r²SCAN+SOC gives tetragonal Hf-Cu-Zn compound Hf$_4$CuZn (P4/mmm) a D(E) averaged from about 0.2 eV below to about 0.2 eV above E$_F$ of 0.603 states/eV per atom. DFT (PBEsol) predicts that tetragonal Nb-Ru-Co compound Nb$_2$RuCo (P4/mmm) has a D(E) averaged from about 0.2 eV below to about 0.2 eV above E$_F$ of 1.177 states/eV per atom, a mean carrier speed at the Fermi energy of 4.126 10⁵ m/s, an isotropic shear modulus μ (Hill approximation) of 52.21 GPa, an aggregate Young's modulus Y (VRH) of 145.9 GPa, an elastic stiffness c11 of 273.2 GPa and an elastic stiffness c12 of 211.1 GPa. HSE06 hybrid DFT gives SrTi2Ir3 (P4/mmm) (on the lattice of LaTi2Ir3) a D(E) averaged from about 0.2 eV below to about 0.2 eV above E$_F$ of 0.475 states/eV per atom. r2SCAN meta-GGA gives WMoRuCu (Pmm2) a D(E) averaged from about 0.2 eV below to about 0.2 eV above E$_F$ of 0.712 states/eV per atom, a mean carrier speed at the Fermi energy of 4.108 10⁵ m/s, a direction-averaged Drude plasma frequency of 5.252 eV and a direction-averaged ρλ of 8.786 10⁻¹⁶ Ω m². r2SCAN meta-GGA predicts that WV3N4 (P3m1) has a D(E) averaged from about 0.2 eV below to about 0.2 eV above E$_F$ of 0.594 states/eV per atom. HSE06 hybrid DFT predicts that hexagonal Sc$_2$GeSe (P6$_3$/mmc) (keeping the Sc$_2$GeTe lattice) has a D(E) averaged from about 0.2 eV below to about 0.2 eV above E$_F$ of 0.080 states/eV per atom. r2SCAN meta-GGA predicts that tetragonal Zr-Ti-Au compound Zr$_2$TiAu (P4/mmm) (+0.8% (100) biaxial strain) has a D(E) averaged from about 0.2 eV below to about 0.2 eV above E$_F$ of 0.854 states/eV per atom, an E$_{strain}$ of 1.345 meV per atom and a mean in-plane stress (negative in compression) of 1.474 GPa. r2SCAN meta-GGA predicts that HfPtNi2 (P4/mmm) (on the lattice of HfPtPd2) has a D(E) averaged from about 0.2 eV below to about 0.2 eV above E$_F$ of 0.297 states/eV per atom, a mean carrier speed at the Fermi energy of 2.516 10⁵ m/s and a largest atomic spin magnetic moment of 0.000 Bohr magnetons. DFT-LDA predicts that trigonal HgGeS (P3m1) (+2.4% equibiaxial strain in (0001), other strain components zero) (remark: doubtful: it relaxed to a cell whose proportions differ from the given one's by over 8%) has a D(E) averaged from about 0.2 eV below to about 0.2 eV above E$_F$ of 0.130 states/eV per atom, an E$_{strain}$ of 6.211 meV per atom and a mean in-plane stress (negative in compression) of 1.796 GPa. DFT (PBEsol) gives hexagonal Zn-In-Sn compound Zn$_6$InSn (P$\bar{6}$m2) (remark: doubtful) a D(E) averaged from about 0.2 eV below to about 0.2 eV above E$_F$ of 0.340 states/eV per atom. optB88-vdW predicts that orthorhombic V-Pt compound V$_5$Pt (Cmmm) has a D(E) averaged from about 0.2 eV below to about 0.2 eV above E$_F$ of 0.887 states/eV per atom. DFT-LDA predicts that hexagonal Pd-Zn compound PdZn$_5$ (P$\bar{6}$2m) has a D(E) averaged from about 0.2 eV below to about 0.2 eV above E$_F$ of 0.248 states/eV per atom.